Simulation summary

r2SCAN predicts that the (100) surface of CaAuCuGe2 (space group I-4m2) (8.5 Å film) has an avg. NN distance rNN of 2.578 angstrom, a height difference between the highest and lowest nuclei in the film of 7.422 angstrom and a min. internuclear distance of 2.423 angstrom.

PBEsol predicts that Mn3B2(101) surface (space group P4/mbm) (6.4 Å thick) has an avg. NN distance rNN of 1.975 angstrom, a height difference between the highest and lowest nuclei in the film of 5.769 angstrom and a min. internuclear distance of 1.783 angstrom.

r2SCAN gives WZnAl2(100) surface (space group I-4m2) (3.7 Å thick) an avg. NN distance rNN of 2.554 angstrom, a height difference between the highest and lowest nuclei in the film of 2.210 angstrom and a min. internuclear distance of 2.521 angstrom.

PBEsol gives the (100) surface of Co3Ni (space group I4/mmm) (3.5 Å film) an avg. NN distance rNN of 2.334 angstrom, a height difference between the highest and lowest nuclei in the film of 1.796 angstrom and a min. internuclear distance of 2.323 angstrom.

PBEsol gives orthorhombic nickel germanide(110) surface (space group Pnma) (8.7 Å thick) an avg. NN distance rNN of 2.288 angstrom, a height difference between the highest and lowest nuclei in the film of 7.845 angstrom and a min. internuclear distance of 2.237 angstrom.

HSE06 predicts that ordered Sc0.4In0.6N(11-20) surface (space group R3m) (3.5 Å thick) has an avg. NN distance rNN of 1.999 angstrom, a height difference between the highest and lowest nuclei in the film of 2.176 angstrom and a min. internuclear distance of 1.966 angstrom.

r2SCAN gives CuPtF6(10-10) surface (space group R-3) (7.2 Å thick) an avg. NN distance rNN of 1.873 angstrom, a height difference between the highest and lowest nuclei in the film of 7.870 angstrom and a min. internuclear distance of 1.723 angstrom.

HSE06 gives the (11-20) surface of SrZnO2 (space group R-3m) (5.7 Å film) an avg. NN distance rNN of 1.916 angstrom, a height difference between the highest and lowest nuclei in the film of 3.692 angstrom and a min. internuclear distance of 1.747 angstrom.